DFT results

| Compound | Space group | Method | Longitudinal elastic constant c_l (input to AMSET) [GPa] |
|---|---|---|---|
| CaIn2O4 | Fd-3m | strained cells' stresses (r2SCAN) | 191 |